crystal; case; method; remark; result
amorphous Ga-Zn oxide (Ga:Zn = 1:1); "O vacancy holding one H (charge 0; as H on metal; the missing O was bonded to 2 Ga and 2 Zn; nearest metals Zn at 1.9 Å, Zn at 2.0 Å, Ga at 2.4 Å, Ga at 2.4 Å and Zn at 3.1 Å)"; HSE06 on r2SCAN geometries; "not checked against measurements; a learned potential made the glass; this form is never the stable one in HSE06"; "second-moment width √M2 of the full In, Ga and H ESR hyperfine envelope 79.4 mT; standard deviation σ of the entire In, Ga and H hyperfine pattern in ESR after removing the nucleus with the largest contribution 3.0 mT; spin delocalization (participation ratio, fraction of the ~160-atom cell) 0.038"
amorphous InGaZnO4 (cooled at 3 K/ps); "O vacancy (charge +1; the missing O was bonded to 2 In, 1 Ga and 1 Zn; nearest metals Ga at 1.5 Å, Zn at 2.0 Å, In at 2.1 Å, In at 2.6 Å and Zn at 3.3 Å)"; LAK on r2SCAN geometries; "not checked against measurements; a learned potential made the glass; this form is never the stable one in HSE06"; "second-moment width √M2 of the full In, Ga and H ESR hyperfine envelope 46.3 mT; standard deviation σ of the entire In, Ga and H hyperfine pattern in ESR after removing the nucleus with the largest contribution 11.7 mT; spin delocalization (participation ratio, fraction of the ~170-atom cell) 0.053"
amorphous In-Ga-Zn-O (In:Ga:Zn = 1:3:6); "O vacancy holding two H (charge +1; as two H on metals; the missing O was bonded to 4 Zn; nearest metals Zn at 1.8 Å, Zn at 2.1 Å, Zn at 2.5 Å, Zn at 2.8 Å and Ga at 3.4 Å)"; LAK on r2SCAN geometries; "not checked against measurements; a learned potential made the glass; the structure isn't a minimum in HSE06; this form is never the stable one in HSE06"; "second-moment width √M2 of the full In, Ga and H ESR hyperfine envelope 11.6 mT; standard deviation σ of the entire In, Ga and H hyperfine pattern in ESR after removing the nucleus with the largest contribution 7.9 mT; spin delocalization (participation ratio, fraction of the ~150-atom cell) 0.061"
amorphous In-Ga oxide (In:Ga = 1:5); "O vacancy holding one H (charge 0; as H on metal; the missing O was bonded to 3 Ga; nearest metals Ga at 1.9 Å, Ga at 1.9 Å, Ga at 2.0 Å, Ga at 3.1 Å and Ga at 3.6 Å)"; HSE06 on r2SCAN geometries; "not checked against measurements; a learned potential made the glass; this form is never the stable one in HSE06"; "second-moment width √M2 of the full In, Ga and H ESR hyperfine envelope 157.3 mT; standard deviation σ of the entire In, Ga and H hyperfine pattern in ESR after removing the nucleus with the largest contribution 8.3 mT; spin delocalization (participation ratio, fraction of the ~180-atom cell) 0.018"
In-Ga-O in the amorphous phase (In:Ga at. ratio 3:1); "O vacancy (charge +1; the missing O was bonded to 2 In and 1 Ga; nearest metals Ga at 2.0 Å, In at 2.3 Å, In at 2.4 Å, Ga at 2.9 Å and In at 3.5 Å)"; DFT-r2SCAN; "not checked against measurements; a learned potential made the glass; it may ionize in a larger cell; this form is never the stable one in HSE06"; "second-moment width √M2 of the full In, Ga and H ESR hyperfine envelope 85.7 mT; standard deviation σ of the entire In, Ga and H hyperfine pattern in ESR after removing the nucleus with the largest contribution 70.0 mT; spin delocalization (participation ratio, fraction of the ~180-atom cell) 0.102"
Ga-Zn-O in the amorphous phase (Ga:Zn at. ratio 1:2); "interstitial H (charge 0; as H on metal; nearest metals Zn at 1.8 Å, Zn at 2.3 Å, Zn at 2.4 Å, Ga at 2.7 Å and Ga at 2.8 Å)"; HSE06 on r2SCAN geometries; "not checked against measurements; a learned potential made the glass; the structure isn't a minimum in HSE06; this form is never the stable one in HSE06"; "second-moment width √M2 of the full In, Ga and H ESR hyperfine envelope 18.8 mT; standard deviation σ of the entire In, Ga and H hyperfine pattern in ESR after removing the nucleus with the largest contribution 1.7 mT; spin delocalization (participation ratio, fraction of the ~160-atom cell) 0.027"
In-Zn-O in the amorphous phase (In:Zn at. ratio 1:3); "interstitial H (charge 0; as H on metal; nearest metals Zn at 1.7 Å, Zn at 1.8 Å, Zn at 2.8 Å, Zn at 2.9 Å and In at 2.9 Å)"; HSE06 on r2SCAN geometries; "not checked against measurements; a learned potential made the glass; the structure isn't a minimum in HSE06; this form is never the stable one in HSE06"; "second-moment width √M2 of the full In, Ga and H ESR hyperfine envelope 16.4 mT; standard deviation σ of the entire In, Ga and H hyperfine pattern in ESR after removing the nucleus with the largest contribution 5.2 mT; spin delocalization (participation ratio, fraction of the ~150-atom cell) 0.043"
a-Ga2O3; "O vacancy (charge +1; the missing O was bonded to 2 Ga; nearest metals Ga at 1.7 Å, Ga at 1.9 Å, Ga at 3.0 Å, Ga at 3.5 Å and Ga at 3.6 Å)"; LAK on r2SCAN geometries; "not checked against measurements; a learned potential made the glass; this form is never the stable one in HSE06"; "second-moment width √M2 of the full In, Ga and H ESR hyperfine envelope 120.5 mT; standard deviation σ of the entire In, Ga and H hyperfine pattern in ESR after removing the nucleus with the largest contribution 4.7 mT; spin delocalization (participation ratio, fraction of the ~180-atom cell) 0.027"
amorphous In-Ga-Zn-O (In:Ga:Zn = 1:4:1); "O vacancy holding one H (charge 0; as H on metal; the missing O was bonded to 1 In, 2 Ga and 1 Zn; nearest metals Ga at 1.8 Å, Zn at 2.1 Å, In at 2.3 Å, Ga at 2.5 Å and Ga at 3.5 Å)"; HSE06 on r2SCAN geometries; "not checked against measurements; a learned potential made the glass; it may ionize in a larger cell; this form is never the stable one in HSE06"; "second-moment width √M2 of the full In, Ga and H ESR hyperfine envelope 106.5 mT; standard deviation σ of the entire In, Ga and H hyperfine pattern in ESR after removing the nucleus with the largest contribution 29.9 mT; spin delocalization (participation ratio, fraction of the ~170-atom cell) 0.033"
amorphous In-Ga-Zn-O (In:Ga:Zn = 1:3:2); "O vacancy (charge +1; the missing O was bonded to 2 Ga and 1 Zn; nearest metals Ga at 1.8 Å, Ga at 1.9 Å, Zn at 2.7 Å, Ga at 3.5 Å and Zn at 3.6 Å)"; LAK on r2SCAN geometries; "not checked against measurements; a learned potential made the glass; this form is never the stable one in HSE06"; "second-moment width √M2 of the full In, Ga and H ESR hyperfine envelope 50.0 mT; standard deviation σ of the entire In, Ga and H hyperfine pattern in ESR after removing the nucleus with the largest contribution 32.8 mT; spin delocalization (participation ratio, fraction of the ~170-atom cell) 0.051"
In-Ga-O in the amorphous phase (In:Ga at. ratio 1:1); "O vacancy holding one H (charge 0; with one electron trapped on metals)"; LAK on r2SCAN geometries; "not checked against measurements; a learned potential made the glass; such forms are almost never the stable ones; some sites may ionize in a larger cell"; "SD of the complete ESR hyperfine pattern from In, Ga and H (5-site average) 518.5 mT; total In, Ga and H hyperfine broadening of the ESR signal (1σ), lowest of 5 sites 97.8 mT; standard deviation σ of the entire electron paramagnetic resonance spectrum due to indium, gallium and hydrogen hyperfine splittings, largest of 5 sites 824.3 mT; SD (1σ) of the rms width of the whole EPR hyperfine pattern (In, Ga and H nuclei, 5 sites) 305.7 mT"
amorphous In-Ga oxide (In:Ga = 1:2); "O vacancy holding one H (charge 0; as H on metal; the missing O was bonded to 2 In and 1 Ga; nearest metals In at 1.8 Å, Ga at 1.9 Å, In at 2.4 Å, Ga at 3.2 Å and Ga at 3.3 Å)"; LAK on r2SCAN geometries; "not checked against measurements; a learned potential made the glass; it may ionize in a larger cell; this form is never the stable one in HSE06"; "second-moment width √M2 of the full In, Ga and H ESR hyperfine envelope 158.3 mT; standard deviation σ of the entire In, Ga and H hyperfine pattern in ESR after removing the nucleus with the largest contribution 112.1 mT; spin delocalization (participation ratio, fraction of the ~180-atom cell) 0.039"
amorphous In-Ga-Zn-O (In:Ga:Zn = 2:1:1); "interstitial H (charge 0; as H on metal; nearest metals Zn at 1.8 Å, Zn at 1.9 Å, In at 2.0 Å, Zn at 2.4 Å and Ga at 3.2 Å)"; HSE06 on r2SCAN geometries; "not checked against measurements; a learned potential made the glass; this form is never the stable one in HSE06"; "second-moment width √M2 of the full In, Ga and H ESR hyperfine envelope 25.4 mT; standard deviation σ of the entire In, Ga and H hyperfine pattern in ESR after removing the nucleus with the largest contribution 16.5 mT; spin delocalization (participation ratio, fraction of the ~170-atom cell) 0.045"
In-Zn-O in the amorphous phase (In:Zn at. ratio 1:2); "O vacancy holding two H (charge +1; as two H on metals; the missing O was bonded to 1 In and 3 Zn; nearest metals Zn at 1.7 Å, In at 1.9 Å, Zn at 2.2 Å, Zn at 2.7 Å and In at 3.2 Å)"; HSE06 on r2SCAN geometries; "not checked against measurements; a learned potential made the glass; this form is never the stable one in HSE06"; "second-moment width √M2 of the full In, Ga and H ESR hyperfine envelope 32.0 mT; standard deviation σ of the entire In, Ga and H hyperfine pattern in ESR after removing the nucleus with the largest contribution 14.4 mT; spin delocalization (participation ratio, fraction of the ~160-atom cell) 0.060"
Ga-Zn-O in the amorphous phase (Ga:Zn at. ratio 1:5); "O vacancy (charge +1; the missing O was bonded to 1 Ga and 2 Zn; nearest metals Ga at 1.7 Å, Zn at 1.9 Å, Zn at 2.3 Å, Zn at 3.3 Å and Zn at 3.6 Å)"; HSE06 on r2SCAN geometries; "not checked against measurements; a learned potential made the glass; the structure isn't a minimum in HSE06; this form is never the stable one in HSE06"; "second-moment width √M2 of the full In, Ga and H ESR hyperfine envelope 72.1 mT; standard deviation σ of the entire In, Ga and H hyperfine pattern in ESR after removing the nucleus with the largest contribution 0.6 mT; spin delocalization (participation ratio, fraction of the ~150-atom cell) 0.039"
amorphous In-Ga-Zn-O (In:Ga:Zn = 5:1:6); "interstitial H (charge 0; as H on metal; nearest metals Zn at 1.7 Å, Zn at 2.0 Å, Zn at 2.5 Å, In at 2.6 Å and Zn at 3.0 Å)"; HSE06 on r2SCAN geometries; "not checked against measurements; a learned potential made the glass; the structure isn't a minimum in HSE06; this form is never the stable one in HSE06"; "second-moment width √M2 of the full In, Ga and H ESR hyperfine envelope 16.2 mT; standard deviation σ of the entire In, Ga and H hyperfine pattern in ESR after removing the nucleus with the largest contribution 9.3 mT; spin delocalization (participation ratio, fraction of the ~160-atom cell) 0.044"
amorphous In-Ga-Zn-O (In:Ga:Zn = 5:1:3); "O vacancy holding one H (charge 0; as H on metal; the missing O was bonded to 2 In, 1 Ga and 1 Zn; nearest metals Ga at 2.0 Å, In at 2.1 Å, In at 2.2 Å, Zn at 2.4 Å and In at 3.4 Å)"; HSE06 on r2SCAN geometries; "not checked against measurements; a learned potential made the glass; this form is never the stable one in HSE06"; "second-moment width √M2 of the full In, Ga and H ESR hyperfine envelope 564.6 mT; standard deviation σ of the entire In, Ga and H hyperfine pattern in ESR after removing the nucleus with the largest contribution 7.9 mT; spin delocalization (participation ratio, fraction of the ~170-atom cell) 0.030"
Ga-Zn-O in the amorphous phase (Ga:Zn at. ratio 5:1); "O vacancy holding one H (charge 0; as H on metal; the missing O was bonded to 2 Ga and 1 Zn; nearest metals Ga at 1.8 Å, Zn at 2.0 Å, Ga at 2.2 Å, Ga at 2.6 Å and Ga at 2.8 Å)"; LAK on r2SCAN geometries; "not checked against measurements; a learned potential made the glass; this form is never the stable one in HSE06"; "second-moment width √M2 of the full In, Ga and H ESR hyperfine envelope 79.6 mT; standard deviation σ of the entire In, Ga and H hyperfine pattern in ESR after removing the nucleus with the largest contribution 5.2 mT; spin delocalization (participation ratio, fraction of the ~170-atom cell) 0.046"
amorphous In-Ga-Zn-O (In:Ga:Zn = 3:2:1); "O vacancy holding one H (charge 0; as H on metal; the missing O was bonded to 3 In; nearest metals In at 2.0 Å, In at 2.3 Å, In at 2.5 Å, In at 3.0 Å and In at 3.5 Å)"; HSE06 on r2SCAN geometries; "not checked against measurements; a learned potential made the glass; it may ionize in a larger cell; this form is never the stable one in HSE06"; "second-moment width √M2 of the full In, Ga and H ESR hyperfine envelope 323.1 mT; standard deviation σ of the entire In, Ga and H hyperfine pattern in ESR after removing the nucleus with the largest contribution 177.2 mT; spin delocalization (participation ratio, fraction of the ~170-atom cell) 0.049"
amorphous In-Ga-Zn-O (In:Ga:Zn = 1:2:1); "O vacancy (charge +1; the missing O was bonded to 1 In, 2 Ga and 1 Zn; nearest metals Ga at 1.8 Å, In at 1.9 Å, Ga at 2.1 Å, Zn at 2.5 Å and Zn at 3.5 Å)"; DFT-r2SCAN; "not checked against measurements; a learned potential made the glass; this form is never the stable one in HSE06"; "second-moment width √M2 of the full In, Ga and H ESR hyperfine envelope 124.0 mT; standard deviation σ of the entire In, Ga and H hyperfine pattern in ESR after removing the nucleus with the largest contribution 40.5 mT; spin delocalization (participation ratio, fraction of the ~170-atom cell) 0.052"
In-Ga-O in the amorphous phase (In:Ga at. ratio 2:1); "O vacancy (charge +1; the missing O was bonded to 2 In and 1 Ga; nearest metals Ga at 1.8 Å, In at 2.2 Å, In at 2.6 Å, In at 3.2 Å and In at 3.4 Å)"; HSE06 on r2SCAN geometries; "not checked against measurements; a learned potential made the glass; it may ionize in a larger cell; this form is never the stable one in HSE06"; "second-moment width √M2 of the full In, Ga and H ESR hyperfine envelope 108.0 mT; standard deviation σ of the entire In, Ga and H hyperfine pattern in ESR after removing the nucleus with the largest contribution 59.4 mT; spin delocalization (participation ratio, fraction of the ~180-atom cell) 0.047"
amorphous In-Ga-Zn-O (In:Ga:Zn = 1:1:4); "O vacancy (charge +1; the missing O was bonded to 4 Zn; nearest metals Zn at 1.8 Å, Zn at 1.9 Å, Zn at 2.0 Å, Zn at 2.3 Å and Ga at 3.5 Å)"; LAK on r2SCAN geometries; "not checked against measurements; a learned potential made the glass; this form is never the stable one in HSE06"; "second-moment width √M2 of the full In, Ga and H ESR hyperfine envelope 2.6 mT; standard deviation σ of the entire In, Ga and H hyperfine pattern in ESR after removing the nucleus with the largest contribution 1.3 mT; spin delocalization (participation ratio, fraction of the ~160-atom cell) 0.085"
amorphous In-Ga-Zn-O (In:Ga:Zn = 1:1:2); "O vacancy (charge +1; the missing O was bonded to 1 In, 1 Ga and 2 Zn; nearest metals Ga at 1.9 Å, Zn at 1.9 Å, In at 2.1 Å, Zn at 2.4 Å and In at 3.3 Å)"; LAK on r2SCAN geometries; "not checked against measurements; a learned potential made the glass; it may ionize in a larger cell; this form is never the stable one in HSE06"; "second-moment width √M2 of the full In, Ga and H ESR hyperfine envelope 44.0 mT; standard deviation σ of the entire In, Ga and H hyperfine pattern in ESR after removing the nucleus with the largest contribution 14.6 mT; spin delocalization (participation ratio, fraction of the ~160-atom cell) 0.064"